With r2SCAN, we obtain for the (010) surface of Zr3N2 [Immm, #71] (9.0 Å thin film) a mean distance to the nearest neighbour of 2.222 Å, a distance between the film's outermost nuclei of 6.893 Å and a shortest distance between two atoms of 2.167 Å.
Calculations on the (100) surface of Zr2CSi [Pmn21, #31] (6.4 Å thin film) with PBEsol yield a mean distance to the nearest neighbour of 2.138 Å, a distance between the film's outermost nuclei of 4.798 Å and a shortest distance between two atoms of 1.944 Å.
With r2SCAN, we obtain for the (100) surface of TiCuGeSi [P4/nmm, #129] (9.0 Å thin film) a mean distance to the nearest neighbour of 2.492 Å, a distance between the film's outermost nuclei of 7.706 Å and a shortest distance between two atoms of 2.416 Å.
Calculations on a 2D sheet of TlNbOBr4 [C2, #5] (layer count 1) with r2SCAN+rVV10 yield a mean distance to the nearest neighbour of 2.443 Å, a height between the outermost atoms of 3.612 Å, a lattice constant a of 3.967 Å and a lattice constant b of 7.635 Å.
Calculations on the (11-20) surface of B4PAs2Sb [R3m, #160] (5.1 Å thin film) with r2SCAN yield a mean distance to the nearest neighbour of 2.021 Å, a distance between the film's outermost nuclei of 4.244 Å and a shortest distance between two atoms of 1.883 Å.
With HSE06, we obtain for the (11-20) surface of InAl3P2As2 [R3m] (10.0 Å film) a mean distance to the nearest neighbour of 2.390 Å, a distance between the film's outermost nuclei of 8.772 Å and a shortest distance between two atoms of 2.307 Å.
Calculations on the (10-10) surface of NbNi2 [P63/mmc] (12.3 Å film) with r2SCAN yield a mean distance to the nearest neighbour of 2.454 Å, a distance between the film's outermost nuclei of 11.09 Å and a shortest distance between two atoms of 2.285 Å.
Calculations on the (10-10) surface of Ta4W5 [P-3m1] (7.8 Å film) with r2SCAN yield a mean distance to the nearest neighbour of 2.635 Å, a distance between the film's outermost nuclei of 6.323 Å and a shortest distance between two atoms of 2.504 Å.
With r2SCAN, we obtain for the (110) surface of TaW4Ir5 [P4/mmm, #123] (3.9 Å thin film) a mean distance to the nearest neighbour of 2.557 Å, a distance between the film's outermost nuclei of 2.466 Å and a shortest distance between two atoms of 2.517 Å.
Calculations on the (311) surface of Cu3Au-type CrPt3 (5.8 Å thin film) with PBEsol yield a mean distance to the nearest neighbour of 2.571 Å, a distance between the film's outermost nuclei of 4.492 Å and a shortest distance between two atoms of 2.461 Å.
Calculations on a 2D sheet of ordered Hf0.5Zr0.5S1.75Se0.25 [Cm, #8] (layer count 1) with r2SCAN+D3(BJ) yield a mean distance to the nearest neighbour of 2.552 Å, a height between the outermost atoms of 3.084 Å, a lattice constant a of 3.668 Å and a lattice constant b of 12.70 Å.
With HSE06, we obtain for the (010) surface of NaO [Immm] (19.4 Å film) a mean distance to the nearest neighbour of 1.898 Å, a distance between the film's outermost nuclei of 18.17 Å and a shortest distance between two atoms of 1.493 Å.
Calculations on the (110) surface of Y3Ag2In [P4/mmm, #123] (10.2 Å thin film) with r2SCAN yield a mean distance to the nearest neighbour of 3.049 Å, a distance between the film's outermost nuclei of 8.033 Å and a shortest distance between two atoms of 2.961 Å.
Calculations on a sheet of Ge2ZrF8 [C2/m] (3 layers) with r2SCAN+rVV10 yield a mean distance to the nearest neighbour of 1.950 Å, a height between the outermost atoms of 12.69 Å and a mean spacing of the layers of 4.958 Å.
Calculations on the (100) surface of CeCoGe3 [I4mm] (10.6 Å film) with PBEsol yield a mean distance to the nearest neighbour of 2.428 Å, a distance between the film's outermost nuclei of 8.765 Å and a shortest distance between two atoms of 2.220 Å.
Calculations on the (100) surface of PrSF [P4/nmm, #129] (3.9 Å thin film) with PBEsol yield a mean distance to the nearest neighbour of 2.505 Å, a distance between the film's outermost nuclei of 2.918 Å and a shortest distance between two atoms of 2.413 Å.
With r2SCAN, we obtain for the (010) surface of SrMg3SnN4 [Cm] (6.9 Å film) a mean distance to the nearest neighbour of 2.072 Å, a distance between the film's outermost nuclei of 5.363 Å and a shortest distance between two atoms of 1.968 Å.
Calculations on the (110) surface of TiV3 [Cmcm, #63] (9.9 Å thin film) with r2SCAN yield a mean distance to the nearest neighbour of 2.452 Å, a distance between the film's outermost nuclei of 8.767 Å and a shortest distance between two atoms of 2.222 Å.
With HSE06, we obtain for the (010) surface of ordered Hg0.5Zn0.5Te [Pna21, #33] (8.9 Å thin film) a mean distance to the nearest neighbour of 2.654 Å, a distance between the film's outermost nuclei of 7.263 Å and a shortest distance between two atoms of 2.586 Å.
With r2SCAN, we obtain for the (100) surface of LuCo2Ge2 [I4/mmm] (7.7 Å film) a mean distance to the nearest neighbour of 2.407 Å, a distance between the film's outermost nuclei of 6.255 Å and a shortest distance between two atoms of 2.263 Å.
With r2SCAN, we obtain for the (010) surface of V9Cu [Cmmm, #65] (5.9 Å thin film) a mean distance to the nearest neighbour of 2.465 Å, a distance between the film's outermost nuclei of 3.954 Å and a shortest distance between two atoms of 2.408 Å.
Calculations on the (010) surface of ordered InP0.5Sb0.5 [P21/m, #11] (8.3 Å thin film) with r2SCAN yield a mean distance to the nearest neighbour of 2.718 Å, a distance between the film's outermost nuclei of 6.144 Å and a shortest distance between two atoms of 2.577 Å.
With r2SCAN, we obtain for the (110) surface of Y5Ru4Ni [P4/mmm, #123] (9.5 Å thin film) a mean distance to the nearest neighbour of 2.819 Å, a distance between the film's outermost nuclei of 7.301 Å and a shortest distance between two atoms of 2.741 Å.
Calculations on the (10-10) surface of Ca2LaGa6 [P6/mmm, #191] (19.1 Å thin film) with PBEsol yield a mean distance to the nearest neighbour of 2.728 Å, a distance between the film's outermost nuclei of 17.18 Å and a shortest distance between two atoms of 2.445 Å.